compound	symmetry	system	method	remark	result
cubic Bi₄O₁₂Si₃	#220	Mg at the Bi position, substituted fraction x = 1/8	DFT (r2SCAN)	-	substitution energy -0.75 eV
trigonal Cu₂Se₂Sr	#164	neutral Sr vacancy, relative to the pure elements, supercell of 45 atoms	PBEsol+D3(BJ)	doubtful: it includes the strain energy of another functional's geometry	ΔEf 4.55 eV
orthorhombic Al₅SrZn₂	#71	(100) surface plane, film thickness 10.4 Å	hybrid DFT (HSE06)	-	DOS within ~0.2 eV of EF 0.306 states/eV per atom
monoclinic Au₃MgZn₄	#12	(010) surface plane, film thickness 5.5 Å	DFT-PBEsol	-	E_surf 1.23 J m⁻²
Sn3Sb2Se6	P-31m	-	DFT (r2SCAN)	-	heat of formation -0.28 eV atom⁻¹
Rh5AuIn4	P4/mmm	Pd substituting for Rh (next to 8 In and 6 Rh), 1 in 20	DFT-PBEsol	-	substitution energy -0.13 eV
trigonal AuCuMg₃PdY₃	#143	neutral interstitial Y, 27-atom supercell	DFT (r2SCAN)	doubtful: a label or description may not fit the structure that was computed	maximum host-atom displacement 3.296 angstrom
orthorhombic S₆Se₂Ta₃W	#44	P at the Se position, substituted fraction x = 1/4	DFT (LDA)	-	DOS within ~0.4 eV of EF 0.517 states/eV per atom